With r²SCAN, we obtain for the substitutional Ti-Ti pair on Co sites in cobalt (space group #225) (108-site cell, d = 4.29 Å (sites 4.30 Å apart), 2 host neighbours in common, FM-aligned moments) a relaxation volume difference ΔΩ_rel (pair minus sum of isolated defects) of 0.1 Å^3, a max. displacement of a matrix atom of 0.07 Å, a partial charge on titanium from Bader analysis of 1.32 e, a closest Ti-Co contact of 2.52 Å and a displacement of Ti from the ideal lattice site of 0.01 Å. With r²SCAN, we obtain for the C-H interstitial pair in metallic rhodium (space group #225) (supercell: 108 sites, separation: 4.67 Å, shared host neighbors: none, Rh neighbors: 6 for C, 6 for H) a relaxation volume difference ΔΩ_rel (pair minus sum of isolated defects) of 0.0 Å^3, a max. displacement of a matrix atom of 0.10 Å, a partial charge on carbon from Bader analysis of -0.55 e, a closest C-Rh contact of 2.00 Å, a partial charge on hydrogen from Bader analysis of -0.08 e and a closest H-Rh contact of 1.92 Å. With r²SCAN, we obtain for the Mg_Ru-C_i pair in ruthenium metal (space group #194) (supercell of 96 sites, pair distance 2.11 Å, 4 shared host neighbours, C with 5 neighbouring Ru) a relaxation volume difference ΔΩ_rel (pair minus sum of isolated defects) of -0.8 Å^3, a max. displacement of a matrix atom of 0.13 Å, a partial charge on magnesium from Bader analysis of 1.55 e, a closest Mg-Ru contact of 2.59 Å, a displacement of Mg from the ideal lattice site of 0.14 Å and a partial charge on carbon from Bader analysis of -0.95 e. Calculations on the Ru_Mo-O_i pair in molybdenum (space group #229) (supercell of 108 sites, pair distance 2.95 Å, 2 shared host neighbours, O with 4 neighbouring Mo) with r²SCAN yield a relaxation volume difference ΔΩ_rel (pair minus sum of isolated defects) of 1.1 Å^3, a max. displacement of a matrix atom of 0.22 Å, a partial charge on ruthenium from Bader analysis of -0.80 e, a closest Ru-Mo contact of 2.68 Å, a displacement of Ru from the ideal lattice site of 0.09 Å and a partial charge on oxygen from Bader analysis of -1.22 e. With r²SCAN, we obtain for the Mn-Ti pair (Mn on Al's site and Ti on Al's site) in Al (space group Fm-3m) (108-site supercell, 2.89 Å apart, on lattice sites 2.82 Å apart, sharing 4 host neighbours, antiparallel moments) a relaxation volume difference ΔΩ_rel (pair minus sum of isolated defects) of 0.6 Å^3, a max. displacement of a matrix atom of 0.06 Å, a partial charge on manganese from Bader analysis of -0.39 e, a closest Mn-Al contact of 2.74 Å, a displacement of Mn from the ideal lattice site of 0.05 Å and a partial charge on titanium from Bader analysis of 0.92 e. With r²SCAN, we obtain for the Rh_Cu-N_i pair in copper (space group #225) (supercell of 108 sites, pair distance 1.93 Å, 4 shared host neighbours, N with 5 neighbouring Cu) a relaxation volume difference ΔΩ_rel (pair minus sum of isolated defects) of 0.3 Å^3, a max. displacement of a matrix atom of 0.16 Å, a partial charge on rhodium from Bader analysis of -0.14 e, a closest Rh-Cu contact of 2.52 Å, a displacement of Rh from the ideal lattice site of 0.11 Å and a partial charge on nitrogen from Bader analysis of -1.12 e. With r²SCAN, we obtain for the Ge–O complex, with Ge substituting for Si and O sitting off-center in the Ni vacancy, in nickel monosilicide (space group #62) (MnP-type, 96-site supercell, pair separation 4.58 Å, lattice-site separation 4.04 Å, no common host neighbors, O coordinated by 3 Si) a relaxation volume difference ΔΩ_rel (pair minus sum of isolated defects) of 0.0 Å^3, a max. displacement of a matrix atom of 0.32 Å, a partial charge on germanium from Bader analysis of 0.24 e, a closest Ge-Ni contact of 2.32 Å, a displacement of Ge from the ideal lattice site of 0.05 Å and a partial charge on oxygen from Bader analysis of -1.73 e.